## Ti3Hf2C2N3 in R-3m, Sn substituting for Hf, 1 in 8
r2SCAN meta-GGA results
density of states within about 0.4 eV of the Fermi energy: 0.330 states/eV per atom

## Pt8LaBaB2 in P6/mmm, neutral Pt vacancy (6-fold site), periodic cell with 36 atoms
HSE06 hybrid DFT results
density of states within about 0.4 eV of the Fermi energy: 0.243 states/eV per atom

## (001) MnScGe surface in P4/nmm, t_film = 13.4 Å
HSE06 hybrid DFT results
remark: doubtful
vacuum work function: 2.91 eV

## (110) AlAgO2 surface in I-42d, t_film = 7.0 Å
GGA-PBEsol results
γ_surf: 1.36 J/m2

## Rh6IrFe2 in C2/m
r2SCAN meta-GGA results
min. internuclear distance: 2.621 Å

## OsPbBaO6 in P312, neutral Ba interstitial, 27-atom simulation cell, with respect to the elemental phases
r2SCAN meta-GGA results
remark: doubtful
formation energy: -4.49 eV

## WV2HfN2 in P4mm
MS0 results
density of states within about 0.4 eV of the Fermi energy: 0.520 states/eV per atom

## Y4CoIrPd in P2/m
HSE06 hybrid DFT results
volume per atom: 22.2 Å^3/atom

## Mn5Si3-type Zr5Si3, Ca atom occupying a Zr lattice site (8-fold site), with 10% calcium
GGA-PBEsol results
density of states within about 0.4 eV of the Fermi energy: 0.595 states/eV per atom

## HgAg2GeTeS3 in P1
PET-OMAD-S (machine-learned potential) results
formation energy: -0.18 eV per atom

## (100) Ag2GeS2Te surface in Imm2, t_film = 4.1 Å
optB88-vdW results
remark: doubtful: it includes the strain energy of another functional's geometry
γ_surf: 0.35 J/m2

## TaMnGa2 in P4/mmm, neutral Ga vacancy, 32-atom cell
r2SCAN meta-GGA results
average outward displacement of the defect's nearest neighbors: -0.048 Å
maximum host-atom displacement Δr_max: 0.085 Å

## cubic SnBaO3, Y atom occupying a Sn lattice site, substitution level 1/8
r2SCAN meta-GGA results
unit cell dimension a: 4.170 Å
⟨dNN⟩ (dopant site, 6-fold coordination): 2.190 Å
lattice volume change on a per-atom basis: 2.842 %

## Al3ZnMg3 in P63/m, Hg atom occupying an Al lattice site, substitution level 1/12
r2SCAN meta-GGA results
remark: doubtful
density of states within about 0.4 eV of the Fermi energy: 0.336 states/eV per atom

## Ta2Ti8C5 in P-1, neutral Ti vacancy (site 2 of 4), periodic cell with 30 atoms
vdW-DF2 results
density of states within about 0.4 eV of the Fermi energy: 0.713 states/eV per atom

## SrMg6Sn2 in P4/mmm, neutral Mg vacancy (site 3 of 3), 36-atom cell
HSE06 hybrid DFT results
density of states within about 0.4 eV of the Fermi energy: 0.287 states/eV per atom